r2SCAN on HSE06 geometries predicts that a F-for-O substitution (FO) in m-zirconia (charge 0, spin 1/2, on the O site with 3 Zr at a mean 2.09 Å, about C1 symmetry, nucleus: Zr with 7 O at 2.06 to 2.25 Å, 3.41 Å from the atom with the most spin) has a spin-up minus spin-down electron count in the atom's Voronoi cell of 0.037 electrons.